Simulation summary

| formula | symmetry | theory | result |
|---|---|---|---|
| RbK2PuBr6 | P2_1/c, no. 14 | r²SCAN+U | absolute local spin moment on Pu including SOC 4.64 μ_B; total spin magnetic moment with spin-orbit coupling 4.86 μB per formula unit |
| SnVCl6 | P-31c, no. 163 | r²SCAN+U+rVV10 | absolute local spin moment on V including SOC 2.39 μ_B |
| Na2CuHgF8 | P-1 | r²SCAN | absolute local spin moment on Hg including SOC 0.33 μ_B; total spin magnetic moment with spin-orbit coupling 0.98 μB per formula unit |
| CrNiSb2 | P-3m1, no. 164 | r²SCAN | absolute local spin moment on Cr including SOC 3.46 μ_B |
| K2NaPuBr6 | P2_1/c, no. 14 | r²SCAN+rVV10 | absolute local spin moment on Pu including SOC 4.62 μ_B; total spin magnetic moment with spin-orbit coupling 4.85 μB per formula unit |
| Ba2NiPoO6 | C2/m, no. 12 | r²SCAN+U | absolute local spin moment on Ni including SOC 1.65 μ_B |
| CoCm2(SO4)2(TeO3)2 | P-1, no. 2 | r²SCAN+U | absolute local spin moment on Co including SOC 2.62 μ_B; size of the spin moment μ_S per curium atom with spin-orbit interaction included 6.26 μ_B; total spin magnetic moment with spin-orbit coupling 3.00 μB per formula unit |
| NbCoAu | Cmcm, no. 63 | r²SCAN | absolute local spin moment on Co including SOC 1.26 μ_B |
| Ti10MnSb5 | I422, no. 97 | r²SCAN | absolute local spin moment on Mn including SOC 3.25 μ_B |
| Li2Ag3PuO6 | C2/m, no. 12 | r²SCAN+U | absolute local spin moment on Pu including SOC 1.20 μ_B; total spin magnetic moment with spin-orbit coupling 0.97 μB per formula unit |
| Ta6CrAl | Pm-3, no. 200 | r²SCAN | absolute local spin moment on Cr including SOC 2.46 μ_B; total spin magnetic moment with spin-orbit coupling 1.31 μB per formula unit |
| Na2NpSbSe4 | P2/m, no. 10 | r²SCAN+rVV10 | absolute local spin moment on Np including SOC 3.57 μ_B |